Formula	Space group	Method	Bulk modulus [GPa]
CuPtF4	No. 2	r2SCAN+U	55
Sr4TiTa3O12	P4/mmm	r²SCAN	193